First-principles data

scalar-relativistic r2SCAN gives a neutral H atom interacting with a neutral Ba atom in vacuum (lowest state identified, atoms colliding head-on, vs. initial relative kinetic energy) (remark: not checked against measurements) a minimum approach distance at an energy of 1000 eV of 0.2156 Å and a minimum approach distance at an energy of 3000 eV of 0.115 Å.